Computed values

Within LMBJ, BaSrAuSb [F$\bar{4}$3m] is found to have a theoretical lowest direct band-gap energy E$_{dir}$ of 1.291 eV. Within HLE17, CaMgSe2 [P4/mmm] is found to have a hole conductivity effective mass (directional harmonic mean) of 0.449 mₑ. Within PET-OMAD-S (machine-learned potential), antiperovskite Cr3GaN [Pm-3m] (remark: without LO-TO splitting) is found to have an ω$_{max}$(Γ) of 664 1/cm. Within DFT-HSE06, Cs$_{3}$VO$_{2}$S$_{2}$ [Imm2] is found to have a theoretical energy band gap of 3.38 eV.